Compound  Space group  Theory  Remark  C11 [GPa]  C12 [GPa]  C13 [GPa]  C33 [GPa]  C44 [GPa]
Li₂HgSi₂O₆  R3̄, rhombohedral  MACE-MPA-0 (machine-learned potential)  -  103.8  62.09  3.69  24.63  -3.73
PbHgSe₂  R3̄m, rhombohedral  PET-MAD-S 1.6 (machine-learned potential)  -  71.89  52.27  41.15  80.23  6.13
ordered CuS₀.₅Se₀.₅  P6̄m2, hexagonal  MACE-MPA-0 (machine-learned potential)  doubtful: it relaxed to a cell whose proportions differ from the given one's by over 8%  108.3  94.27  74.69  109.8  -3.84
In2Ga3YN6  P3m1  PET-OMAD-S (machine-learned potential)  -  218.9  107.1  92.06  265.7  -7.55